{"formula": "Ga vacancy with added 3 H near the interface of pseudomorphic Al0.25Ga0.75N on GaN(0001)", "case": "4.2 Å into the Al0.25Ga0.75N from interface 1, the Ga face, (0001), of GaN against Al0.25Ga0.75N", "xc": "HSE", "remark": "one site in one model; not checked against measurements", "total energy gain from adding 3 free H atoms, charge state 0 throughout [eV]": 14.18, "energy released on binding 3 free H atoms, E_F at mid-gap of GaN [eV]": 13.97, "E_bind (positive = bound) referenced to 3 H atoms in vacuum, E_F = E_C of GaN [eV]": 9.89}